First-principles data

Calculations on ordered In₀.₂₅Al₀.₇₅Sb in P3m1, #156 ((112̄0) plane strained biaxially by +1%) with GGA-PBEsol yield a strain energy of 1.917 meV/atom and a half-trace of the in-plane stress tensor (compression negative) of 1.004 GPa.
With r2SCAN+D3(BJ)-ATM, we obtain for BeLiVO4 in I-4 (+0.75% biaxial strain in the (100) plane) a mean high-frequency relative permittivity of 3.335 and a polarization-averaged long-wavelength refractive index of 1.826.
With HLE17, we obtain for Zn₂Cd₃S₃Se₂ in R3m, #160 a calculated E_g of 2.15 eV.
Calculations on MoVTi₂N₂ in Imm2, #44 (-1% uniaxial strain parallel to [001]) with optPBE-vdW yield a calculated E_g of 0.00 eV.
Calculations on ordered InSe₀.₅S₀.₅ in R3m, #160 (constrained to the Y₂SeS lattice) with MACE-MPA-0 (machine-learned potential) (remark: without LO-TO splitting) yield a maximum zone-center phonon frequency (no LO-TO splitting) of 176 cm-1.
With r²SCAN, we obtain for CuIr₂Mo in P4/mmm, #123 a formation energy per atom of -0.11 eV/atom.
Calculations on IrHf₃Zr₂ in R3̄m, #166 with r²SCAN yield a bulk resistivity × MFP, c direction of 11.78 10⁻¹⁶ Ω m².
With PET-OMat-S (machine-learned potential), we obtain for Co₂RuV in P4/mmm, #123 (remark: without LO-TO splitting) a maximum zone-center phonon frequency (no LO-TO splitting) of 241 cm-1.